First-principles data

When a surface Si atom (bonded to 3 O, and to O of the adsorbate; 1.9 Å below the adsorbate-free surface's top heavy atom) beside reacted H2O2 (split into OH (on Si) and CH4O (with CH3 from the slab, with no bond to the surface)) on amorphous SiO2 with 4.1 Si-CH3 per nm² (coverage 0.69 per nm²) is calculated with r2SCAN ΔSCF on r2SCAN+rVV10 geometries (remark: its lab check passed, but had no case like this; one small patch, and a learned potential made the glass; other products may be lower), the binding energy E_b of the silicon 2p3/2 level with respect to the vacuum level of the surface without adsorbates (calibrated to one measured line) is 107.75 eV, the XPS chemical shift of Si 2p3/2 from the substrate component is -0.34 eV, the initial-state term of ΔE_B(Si 2p3/2) relative to the substrate line is -0.48 eV and the ΔBE_final(Si 2p3/2) vs. substrate peak is 0.14 eV.

We ran r2SCAN ΔSCF on r2SCAN+rVV10 geometries on a surface Si atom (bonded to 3 Si, and to Ga of the adsorbate; 0.2 Å below the adsorbate-free surface's top heavy atom) beside intact adsorbed GaEt3 on bare Si(100) in the p(2×2) buckled-dimer reconstruction (areal coverage of 0.85 per square nanometer) (remark: its lab check passed, but had no case like this; at best metastable, as a reacted form is lower) and found that its binding energy E_b of the silicon 2p3/2 level with respect to the vacuum level of the surface without adsorbates (calibrated to one measured line) is 103.87 eV, its XPS chemical shift of Si 2p3/2 from the substrate component is -0.37 eV, its initial-state term of ΔE_B(Si 2p3/2) relative to the substrate line is -0.39 eV and its ΔBE_final(Si 2p3/2) vs. substrate peak is 0.02 eV.

We ran r2SCAN ΔSCF on r2SCAN+rVV10 geometries on a surface Si atom (bonded to 4 Ni and Si, and to O of the adsorbate; 0.1 Å above the adsorbate-free surface's top heavy atom) beside reacted AlMe2(OiPr) (split into C4H10AlO (on Ni and Si) and CH3 (on Si)) on pristine NiSi(010) in the Pnma setting with b as the smallest lattice parameter (areal coverage of 0.44 per square nanometer) (remark: its lab check passed, but had no case like this; the thin slab distorts; the surface is metastable, as it has a lower form; other products may be lower) and found that its E_B(Si 2p3/2) (E_F = 0, calibrated to one experimental line) is 100.03 eV, its XPS chemical shift of Si 2p3/2 from the substrate component is 0.46 eV, its initial-state term of ΔE_B(Si 2p3/2) relative to the substrate line is 0.29 eV and its ΔBE_final(Si 2p3/2) vs. substrate peak is 0.17 eV.

We ran r2SCAN ΔSCF on r2SCAN+rVV10 geometries on a Si atom (bonded to 3 H and N; one of 3 alike) of intact adsorbed trisilylamine on bare CoSi2(111) slab whose topmost trilayer is Si–Co–Si (areal coverage of 0.91 per square nanometer) (remark: its lab check passed, but had no case like this; at best metastable, as a reacted form is lower) and found that its E_B(Si 2p3/2) (E_F = 0, calibrated to one experimental line) is 101.16 eV, its XPS chemical shift of Si 2p3/2 from the substrate component is 1.77 eV, its initial-state term of ΔE_B(Si 2p3/2) relative to the substrate line is 0.38 eV and its ΔBE_final(Si 2p3/2) vs. substrate peak is 1.39 eV.

When a Si atom (bonded to 3 H and Cl) of intact adsorbed SiH3Cl on Ru(0001), with a quarter layer of O in hcp hollows (2×2) (coverage 0.99 per nm²) is calculated with RPBE ΔSCF on r2SCAN+rVV10 geometries (remark: its lab check passed, but had no case like this; at best metastable, as a reacted form is lower), the E_B(Si 2p3/2) (E_F = 0, calibrated to one experimental line) is 101.31 eV.

We ran HSE06 ΔSCF on r2SCAN+rVV10 geometries on a surface Si atom (bonded to 2 Si and Ge, and to I of the adsorbate; 0.6 Å below the adsorbate-free surface's top heavy atom) beside reacted SiH2I2 (split into H2ISi (on Ge and Si) and I (on Si)) on bare Si0.5Ge0.5(100), with buckled dimers (p(2×2)) (coverage 0.82 per nm²) (remark: its lab check passed, but had no case like this; one random arrangement of the alloy; other products may be lower) and found that its binding energy E_b of the silicon 2p3/2 level with respect to the vacuum level of the surface without adsorbates (calibrated to one measured line) is 104.92 eV and its XPS chemical shift of Si 2p3/2 from the substrate component is 0.70 eV.

We ran r2SCAN ΔSCF on r2SCAN+rVV10 geometries on a Si atom (in SiH3; bonded to 3 H, and to 2 Zr of the surface) of reacted Si2H6 (split into SiH3 (on O) and SiH3 (on Zr)) on clean m-ZrO2(-111) (areal coverage of 0.75 per square nanometer) (remark: its lab check passed, but had no case like this; other products may be lower) and found that its binding energy E_b of the silicon 2p3/2 level with respect to the vacuum level of the surface without adsorbates (calibrated to one measured line) is 104.19 eV.

We ran PBEsol ΔSCF on r2SCAN+rVV10 geometries on a Si atom (in Cl3Si; bonded to 3 Cl, and to N of the surface) of reacted SiCl4 (split into Cl3Si (on Al and N) and Cl (on Al)) on bare AlN(10-10) surface (areal coverage of 1.08 per square nanometer) (remark: its lab check passed, but had no case like this; other products may be lower) and found that its binding energy E_b of the silicon 2p3/2 level with respect to the vacuum level of the surface without adsorbates (calibrated to one measured line) is 108.09 eV.